{"compound": "clean m-ZrO2(-111)", "system": "C atom (bonded to 2 H, N and C; one of 3 alike) of intact adsorbed Hf(NEtMe)4, coverage 0.75 × 10¹⁴ cm⁻²", "method": "r2SCAN ΔSCF on r2SCAN+rVV10 geometries", "remark": "not checked against measurements", "C 1s binding energy shift relative to C bonded to 2 H, N and C in gas-phase Hf(NEtMe)4 [eV]": -0.47, "initial-state part of the C 1s shift (relative to C bonded to 2 H, N and C in gaseous Hf(NEtMe)4) [eV]": 0.49, "final-state (screening) part of the C 1s shift (relative to C bonded to 2 H, N and C in gaseous Hf(NEtMe)4) [eV]": -0.96}
{"compound": "amorphous InGaZnO4", "system": "In atom (bonded to 6 O; 2.62 Å from the defect) at interstitial H (charge +1; as a hydroxyl; nearest metals In at 2.4 Å, In at 2.6 Å, Ga at 2.9 Å, In at 3.0 Å and Ga at 3.1 Å)", "method": "LAK on r2SCAN geometries", "remark": "such values missed their lab check, which had only other elements; a learned potential made the glass", "¹¹⁵In NQCC (C_Q) [MHz]": -207}
{"compound": "Si", "system": "complex of a substitutional S atom and a substitutional Sn atom (S_{Si}–Sn_{Si}), μ_tot(q = +2) = 0 μB, μ_tot(q = +1) = 1 μB", "method": "DD-r2SCAN", "(2+/+) double donor level above the valence band [eV]": 0.54, "(2+/+) double donor level below the conduction band [eV]": 0.61}
{"compound": "α-quartz O2Si", "system": "complex of C substituting for O and Sn substituting for Si (C_{O}–Sn_{Si}), charge -1, spin 1/2, about C1 symmetry, nucleus: O with 2 Si at 1.59 to 1.62 Å, 2.76 Å from the atom with the most spin", "method": "HSE06 hybrid DFT", "p-orbital spin population in the atom's PAW sphere [electrons]": 0.004}
{"compound": "Al5Br2La4", "space_group": "No. 65", "system": "r²SCAN geometry, c < a < b setting", "method": "HSE06 hybrid DFT", "mean Fermi velocity v_F [×10⁵ m/s]": 3.99}
{"compound": "4H-CSi", "system": "C-site vacancy (V_{C}), 4H, q = -2, C site (4 × Si at 1.89 Å)", "method": "r2SCAN meta-GGA", "remark": "such values missed their lab check", "mean C 1s BE shift vs. defect-free bulk in the initial-state approximation (3 atoms 3.0 Å from the defect centre, lower-valued of 2 groups at this distance) [eV]": -1.07, "mean C 1s BE shift vs. defect-free bulk in the initial-state approximation (3 atoms 3.0 Å from the defect centre, higher-valued of 2 groups at this distance) [eV]": -0.47, "C 1s ΔBE (initial state, defective minus perfect crystal, 5-atom average at 3.2 Å from the defect center) [eV]": -0.93}
{"compound": "zinc-blende ZnS", "space_group": "F-43m", "system": "O migration by the vacancy mechanism, path: the lowest for long-range travel, on S's site, paired with a vacancy of S, charge +2", "method": "HSE06 hybrid DFT", "remark": "not checked against measurements", "barrier height for migration [eV]": 1.76, "migration volume (positive if pressure raises the barrier) [Å^3]": 14.5, "strain derivative of the migration barrier for biaxial strain in the (001) plane (tensile positive), minimum over orientations [meV/%]": -88, "strain derivative of the migration barrier for biaxial strain in the (001) plane (tensile positive), maximum over orientations [meV/%]": -7, "smallest signed change in migration barrier per unit tensile strain over all orientations, uniaxial stress along [110] [meV/%]": -66, "highest change in migration barrier per unit tensile strain over all orientations, uniaxial stress along [110] [meV/%]": 4}
{"compound": "the gas-phase reaction HfI4 + Si(NH2)(OSiH3)3 → Hf(NH2)I3 + SiI(OSiH3)3", "system": "second reactant: a molecular model of an amino group on oxide; surface modeled: silicon oxynitride", "method": "ωB97X-D3(BJ)", "remark": "another of the model's groups binds in the highest saddle, which may lie too low", "entropy of activation at 298 K and 1 bar (singlet pathway, from separated reactants) [J/(mol K)]": -238.5, "change in zero-point energy on going from the free reactants to the singlet transition state [kJ/mol]": 10.7}
{"compound": "non-crystalline SiCN hydrogenated to 21 at.% H (cell formula Si46N32C26H28)", "system": "one Cl2 molecule, site of lowest insertion energy in one supercell, nearest atom of the unperturbed glass 2.22 Å from its center, tightest contact Cl–H 2.02 Å", "method": "rev-vdW-DF2 on r2SCAN+rVV10 geometries", "remark": "not checked against measurements; the glass is a bond-switching model; for the intact gas, which may also react with the glass; the gas is partly an ion, which semilocal DFT favours", "insertion energy (from the gas phase, negative when bound) [eV]": -0.31}
{"compound": "the reaction Mo(PF2)2(PF3)2* → Mo(PF2)(PF3)2* + PF2* on Mo(110)", "method": "r2SCAN+rVV10//rev-vdW-DF2", "remark": "the same calculation in rev-vdW-DF2 missed its lab check; an earlier saddle may be higher", "E_a from the adsorbed reactant [eV]": 0.62}
{"compound": "amorphous Al2O3 surface bearing 7.2 OH groups per nm²", "system": "reaction O-H* + MoO2Cl2 → O-MoO2Cl* + HCl at a full inhibitor layer of bis(dimethylamino)dimethylsilane (bound by SiMe2(NMe2)2 + H* → SiC4H12N* + C2H7N; 1.8 per nm²), 1.11 nm² surface unit cell", "method": "r2SCAN+rVV10", "remark": "not checked against measurements; one patch of a glass that a learned potential made; the slab has a lower form", "E_TS − E(separated reactants) [eV]": -0.33, "activation energy from the adsorbed state [eV]": 1.17, "reaction energy from the separated reactants to the adsorbed products [eV]": -0.84, "reaction energy to the fully separated products, referenced to the separated reactants [eV]": -0.74}
{"compound": "HfO2 in non-crystalline form", "system": "one H2 molecule, at the bottleneck of one simulation cell, centered 1.46 Å from the nearest atom of the unperturbed glass, shortest guest–host contact H···O 1.70 Å", "method": "r2SCAN on r2SCAN+rVV10 geometries", "remark": "not checked against measurements; a learned potential made the glass; bonds of the glass change; for the intact gas, which may also react with the glass; the gas reacts beyond the saddle; a lower path may be missing", "gas permeation barrier, taken as the maximum insertion energy along the easiest path through the glass with respect to the free gas [eV]": 2.64, "activation energy for diffusion, from the most stable site to the top of the easiest path through the glass [eV]": 1.94}